Simulation summary

crystal  space group  system  measured  theory  mean electron effective mass [m_e]
cubic BaTiO3  Pm-3m  at 8 GPa  BaTiO3 (P4mm): electron mass = 6.5 m_e (n-type)  DFT (PBEsol)  0.54